| Formula | Symmetry | System | Theory | Result |
|---|---|---|---|---|
| MgLa2HfO6 | P21/c | N substituting for O (site 3 of 3), 4.17% N | HSE06 | theoretical largest gap near E_F 3.063 eV; theoretical ε(lowest unoccupied) − ε(highest occupied) 2.316 eV; net spin magnetic moment per cell 1 μB; highest spin moment of any atom 0.703 μB |
| rhombohedral Sr₂AgO₂Br | R-3m | Hg at the Ag position (Hg_Ag), 1 of 4 replaced | r2SCAN | unit cell dimension a 4.011 Å; unit-cell edge length c 30.34 Å; average distance from the impurity site to the 2 nearest atoms 2.264 Å; relative change in volume per atom 1.355 % |
| monoclinic Ba₂YInAg₂S₂Se₄ | C2/m | - | AM05 | CBM effective mass 0.18 m_0 |
| (100)-oriented orthorhombic Nb₅Bi surface | Cmmm | 9.2 Å thick layer | r2SCAN+SOC | average DOS within approximately ±0.2 eV of the Fermi level 0.852 states/eV per atom |